Compound	Case	Method	Remark	ICOHP(F-Si), mean for added F bonded to 1 Si [eV]	Mean BO(F–Si) by ICOBI, added F bonded to 1 Si
OH-terminated a-SiO2 with 0.7 HF/nm² adsorbed (rearranged structure)	1.45 nm^2 surface supercell	r2SCAN+rVV10	a rebuilt layer, which a real surface needn't reach; from a provisional projection; one patch of a glass that a learned potential made	-8.88	0.66
a-Si3N4 with mixed NH2/NH termination (restructured, 3.4 NH2 groups/nm² exchanged for F)	1.16 nm^2 surface supercell	r2SCAN+rVV10	from a provisional projection; one patch of a glass that a learned potential made	-8.80	0.66